We ran DFT (r2SCAN) on InGd₃O₆ (#148) and found that its formation energy from the elements is -3.25 eV per atom. We ran HSE06+D3 on SiSF₈ (#81) and found that its formation energy from the elements is -2.46 eV per atom. When Pt2InBi (P-6m2) is calculated with r2SCAN+rVV10, the formation energy from the elements is -0.44 eV per atom. We ran DFT (r2SCAN) on CaC (C2/c) and found that its formation energy from the elements is -0.19 eV per atom. We ran B3LYP on Al₃AuPd₂Ti₃Li₂ (#44) and found that its formation energy from the elements is -0.67 eV per atom. We ran hybrid DFT (HSE06) on α-copper gallium oxide and found that its formation energy from the elements is -1.43 eV per atom. We ran r2SCAN+rVV10 on Mg₅Bi₄Y₁₅AsSe₁₅ (#166) and found that its formation energy from the elements is -1.61 eV per atom. We ran DFT (r2SCAN) on Zn₄Rb₃As₄Br (#123) and found that its formation energy from the elements is -0.69 eV per atom. We ran DFT-PBEsol on AuIr₂HfMg₂ (#123) and found that its formation energy from the elements is -0.67 eV per atom. We ran DFT (r2SCAN) on Ti4Sn5O18 (P321) and found that its formation energy from the elements is -2.45 eV per atom. We ran DFT-PBEsol on Zn₂NiMgGe (#129) and found that its formation energy from the elements is -0.17 eV per atom. When InZr₄B₇ (#164) is calculated with DFT-PBEsol, the formation energy from the elements is -0.96 eV per atom.